Simulation summary

DFT-HSE06 gives a substitutional Ca impurity at the Al site complexed with a substitutional Hf impurity at the Al site in α-Al₂O₃ (R-3c) (in its lowest form at each charge) (remark: not checked against measurements) a change in formation energy at a hydrostatic volume change of -1.5% (charge 0) of 544 meV, a change in formation energy at a hydrostatic volume change of +1.5% (charge 0) of -529 meV, a change in formation energy at -2% biaxial strain in the (001) plane (charge 0) of 1382 meV, a change in formation energy at +2% biaxial strain in the (001) plane (charge 0) of -1304 meV, a change in formation energy at -1% strain under uniaxial stress along [100] in the most favourable orientation (charge 0) of 236 meV and a change in formation energy at +1% strain under uniaxial stress along [100] in the most favourable orientation (charge 0) of -235 meV.

DFT-HSE06 gives In on Ga's site next to interstitial H in wurtzite GaN (P63mc) (in its lowest form at each charge) (remark: not checked against measurements) a change in formation energy at a hydrostatic volume change of -1.5% (charge +1, Fermi level at the valence band top) of 197 meV, a change in formation energy at a hydrostatic volume change of +1.5% (charge +1, Fermi level at the valence band top) of -191 meV, a change in formation energy at -2% biaxial strain in the (001) plane (charge +1, Fermi level at the valence band top) of 429 meV, a change in formation energy at +2% biaxial strain in the (001) plane (charge +1, Fermi level at the valence band top) of -285 meV, a change in formation energy at -1% strain under uniaxial stress along [100] in the most favourable orientation (charge +1, Fermi level at the valence band top) of 92 meV and a change in formation energy at +1% strain under uniaxial stress along [100] in the most favourable orientation (charge +1, Fermi level at the valence band top) of -69 meV.

DFT-HSE06 predicts that a substitutional C impurity at the N site complexed with a substitutional Ga impurity at the Al site in AlN (in its lowest form at each charge) (remark: not checked against measurements) has a change in formation energy at a hydrostatic volume change of -1.5% (charge 0) of 113 meV, a change in formation energy at a hydrostatic volume change of +1.5% (charge 0) of -111 meV, a change in formation energy at -2% biaxial strain in the (001) plane (charge 0) of 255 meV, a change in formation energy at +2% biaxial strain in the (001) plane (charge 0) of -311 meV, a change in formation energy at -1% strain under uniaxial stress along [100] in the most favourable orientation (charge 0) of 46 meV and a change in formation energy at +1% strain under uniaxial stress along [100] in the most favourable orientation (charge 0) of -63 meV.

DFT-HSE06 predicts that a substitutional C impurity at the O site complexed with a substitutional Mg impurity at the Si site in α-quartz O₂Si (P3₂21) (in its lowest form at each charge) (remark: the supercell may bias an open shell's anisotropy; depends on the cell's size; not checked against measurements) has a change in formation energy at a hydrostatic volume change of -1.5% (charge -1, Fermi level at the valence band top) of 2 meV, a change in formation energy at a hydrostatic volume change of +1.5% (charge -1, Fermi level at the valence band top) of 8 meV, a change in formation energy at -2% biaxial strain in the (001) plane (charge -1, Fermi level at the valence band top) of -127 meV, a change in formation energy at +2% biaxial strain in the (001) plane (charge -1, Fermi level at the valence band top) of 210 meV, a change in formation energy at -1% strain under uniaxial stress along [100] in the most favourable orientation (charge -1, Fermi level at the valence band top) of -123 meV and a change in formation energy at +1% strain under uniaxial stress along [100] in the most favourable orientation (charge -1, Fermi level at the valence band top) of -83 meV.

DFT-HSE06 predicts that a substitutional O impurity at the As site complexed with a substitutional Si impurity at the Al site in AlAs (in its lowest form at each charge) (remark: not checked against measurements) has a change in formation energy at a hydrostatic volume change of -1.5% (charge +1, Fermi level at the valence band top) of -175 meV, a change in formation energy at a hydrostatic volume change of +1.5% (charge +1, Fermi level at the valence band top) of 165 meV, a change in formation energy at -2% biaxial strain in the (001) plane in the most favourable orientation (charge +1, Fermi level at the valence band top) of -191 meV, a change in formation energy at +2% biaxial strain in the (001) plane in the most favourable orientation (charge +1, Fermi level at the valence band top) of 340 meV, a change in formation energy at -1% strain under uniaxial stress along [110] in the most favourable orientation (charge +1, Fermi level at the valence band top) of -59 meV and a change in formation energy at +1% strain under uniaxial stress along [110] in the most favourable orientation (charge +1, Fermi level at the valence band top) of 24 meV.

DFT-HSE06 predicts that a vacant Ca site complexed with interstitial F in fluorite CaF₂ (in its lowest form at each charge) (remark: not checked against measurements) has a change in formation energy at a hydrostatic volume change of -1.5% (charge -1, Fermi level at the valence band top) of 123 meV, a change in formation energy at a hydrostatic volume change of +1.5% (charge -1, Fermi level at the valence band top) of -130 meV, a change in formation energy at -2% biaxial strain in the (001) plane in the most favourable orientation (charge -1, Fermi level at the valence band top) of 147 meV, a change in formation energy at +2% biaxial strain in the (001) plane in the most favourable orientation (charge -1, Fermi level at the valence band top) of -404 meV, a change in formation energy at -1% strain under uniaxial stress along [110] in the most favourable orientation (charge -1, Fermi level at the valence band top) of 10 meV and a change in formation energy at +1% strain under uniaxial stress along [110] in the most favourable orientation (charge -1, Fermi level at the valence band top) of -62 meV.

DFT-HSE06 predicts that a substitutional S impurity at the As site complexed with a substitutional Sn impurity at the Ga site in AsGa (in its lowest form at each charge) has a change in formation energy at a hydrostatic volume change of -1.5% (charge 0) of 73 meV, a change in formation energy at a hydrostatic volume change of +1.5% (charge 0) of -75 meV, a change in formation energy at -2% biaxial strain in the (001) plane in the most favourable orientation (charge 0) of 82 meV, a change in formation energy at +2% biaxial strain in the (001) plane in the most favourable orientation (charge 0) of -140 meV, a change in formation energy at -1% strain under uniaxial stress along [110] in the most favourable orientation (charge 0) of -15 meV and a change in formation energy at +1% strain under uniaxial stress along [110] in the most favourable orientation (charge 0) of -73 meV.

DFT-HSE06 predicts that a substitutional Au impurity at the Ga site in GaP (in its lowest form at each charge) (remark: not checked against measurements) has a change in formation energy at a hydrostatic volume change of -1.5% (charge -1, Fermi level at the valence band top) of 20 meV, a change in formation energy at a hydrostatic volume change of +1.5% (charge -1, Fermi level at the valence band top) of -20 meV, a change in formation energy at -2% biaxial strain in the (001) plane in the most favourable orientation (charge -1, Fermi level at the valence band top) of -138 meV, a change in formation energy at +2% biaxial strain in the (001) plane in the most favourable orientation (charge -1, Fermi level at the valence band top) of -314 meV, a change in formation energy at -1% strain under uniaxial stress along [110] in the most favourable orientation (charge -1, Fermi level at the valence band top) of -99 meV and a change in formation energy at +1% strain under uniaxial stress along [110] in the most favourable orientation (charge -1, Fermi level at the valence band top) of -78 meV.

DFT-HSE06 gives a substitutional N impurity at the O site complexed with a substitutional Y impurity at the Zr site in m-O₂Zr (in its lowest form at each charge) (remark: the supercell may bias an open shell's anisotropy; not checked against measurements) a change in formation energy at a hydrostatic volume change of -1.5% (charge +3, Fermi level at the valence band top) of 234 meV, a change in formation energy at a hydrostatic volume change of +1.5% (charge +3, Fermi level at the valence band top) of -249 meV, a change in formation energy at -2% biaxial strain in the (001) plane (charge +3, Fermi level at the valence band top) of -78 meV, a change in formation energy at +2% biaxial strain in the (001) plane (charge +3, Fermi level at the valence band top) of -207 meV, a change in formation energy at -1% strain under uniaxial stress along [100] (charge +3, Fermi level at the valence band top) of 34 meV and a change in formation energy at +1% strain under uniaxial stress along [100] (charge +3, Fermi level at the valence band top) of -37 meV.

DFT-HSE06 gives N on O's site next to Ta on Hf's site in HfO2 (Pca21) (in its lowest form at each charge) (remark: the supercell may bias an open shell's anisotropy; not checked against measurements) a change in formation energy at a hydrostatic volume change of -1.5% (charge +1, Fermi level at the valence band top) of -40 meV, a change in formation energy at a hydrostatic volume change of +1.5% (charge +1, Fermi level at the valence band top) of 31 meV, a change in formation energy at -2% biaxial strain in the (001) plane (charge +1, Fermi level at the valence band top) of -73 meV, a change in formation energy at +2% biaxial strain in the (001) plane (charge +1, Fermi level at the valence band top) of 43 meV, a change in formation energy at -1% strain under uniaxial stress along [100] (charge +1, Fermi level at the valence band top) of 6 meV and a change in formation energy at +1% strain under uniaxial stress along [100] (charge +1, Fermi level at the valence band top) of -12 meV.

DFT-HSE06 predicts that a substitutional Al impurity at the Si site complexed with a substitutional O impurity at the C site in 3C-CSi (F-43m) (in its lowest form at each charge) (remark: not checked against measurements) has a change in formation energy at a hydrostatic volume change of -1.5% (charge +1, Fermi level at the valence band top) of 21 meV, a change in formation energy at a hydrostatic volume change of +1.5% (charge +1, Fermi level at the valence band top) of -23 meV, a change in formation energy at -2% biaxial strain in the (001) plane in the most favourable orientation (charge +1, Fermi level at the valence band top) of 102 meV, a change in formation energy at +2% biaxial strain in the (001) plane in the most favourable orientation (charge +1, Fermi level at the valence band top) of 88 meV, a change in formation energy at -1% strain under uniaxial stress along [110] in the most favourable orientation (charge +1, Fermi level at the valence band top) of 75 meV and a change in formation energy at +1% strain under uniaxial stress along [110] in the most favourable orientation (charge +1, Fermi level at the valence band top) of 24 meV.

DFT-HSE06 predicts that Al on Si's site next to N on O's site in ZrSiO4 (I41/amd) (in its lowest form at each charge) (remark: the supercell may bias an open shell's anisotropy; not checked against measurements) has a change in formation energy at a hydrostatic volume change of -1.5% (charge +3, Fermi level at the valence band top) of 170 meV, a change in formation energy at a hydrostatic volume change of +1.5% (charge +3, Fermi level at the valence band top) of -178 meV, a change in formation energy at -2% biaxial strain in the (001) plane (charge +3, Fermi level at the valence band top) of 355 meV, a change in formation energy at +2% biaxial strain in the (001) plane (charge +3, Fermi level at the valence band top) of -361 meV, a change in formation energy at -1% strain under uniaxial stress along [100] in the most favourable orientation (charge +3, Fermi level at the valence band top) of 64 meV and a change in formation energy at +1% strain under uniaxial stress along [100] in the most favourable orientation (charge +3, Fermi level at the valence band top) of -111 meV.

DFT-HSE06 predicts that Ge on C's site next to Mg on C's site in C (Fd-3m) (in its lowest form at each charge) has a change in formation energy at a hydrostatic volume change of -1.5% (charge +1, Fermi level at the valence band top) of 780 meV, a change in formation energy at a hydrostatic volume change of +1.5% (charge +1, Fermi level at the valence band top) of -766 meV, a change in formation energy at -2% biaxial strain in the (001) plane in the most favourable orientation (charge +1, Fermi level at the valence band top) of 1875 meV, a change in formation energy at +2% biaxial strain in the (001) plane in the most favourable orientation (charge +1, Fermi level at the valence band top) of -1675 meV, a change in formation energy at -1% strain under uniaxial stress along [110] in the most favourable orientation (charge +1, Fermi level at the valence band top) of 314 meV and a change in formation energy at +1% strain under uniaxial stress along [110] in the most favourable orientation (charge +1, Fermi level at the valence band top) of -572 meV.

DFT-HSE06 predicts that a substitutional In dopant complexed with interstitial Ni in Si (in its lowest form at each charge) has a change in formation energy at a hydrostatic volume change of -1.5% (charge +1, Fermi level at the valence band top) of 162 meV, a change in formation energy at a hydrostatic volume change of +1.5% (charge +1, Fermi level at the valence band top) of -156 meV, a change in formation energy at -2% biaxial strain in the (001) plane in the most favourable orientation (charge +1, Fermi level at the valence band top) of 174 meV, a change in formation energy at +2% biaxial strain in the (001) plane in the most favourable orientation (charge +1, Fermi level at the valence band top) of -201 meV, a change in formation energy at -1% strain under uniaxial stress along [110] in the most favourable orientation (charge +1, Fermi level at the valence band top) of 6 meV and a change in formation energy at +1% strain under uniaxial stress along [110] in the most favourable orientation (charge +1, Fermi level at the valence band top) of -68 meV.